Computed values

LiNbO3-type ZnSnO3 (R3c) was studied in r2SCANh, where its net magnetic moment μ equals 0.00 μ_B/atom.